Simulation summary

At the HSE06 hybrid DFT level, interstitial Cu at the Σ7 (321)[-111] symmetric tilt grain boundary in diamond-cubic Si (charge +1e, solute coverage 1/1.66 nm⁻²) (remark: not checked against measurements; no finite-size charge correction) shows an energy change on moving the solute from an interstitial site in bulk Si to the most stable segregation site of -0.47 eV.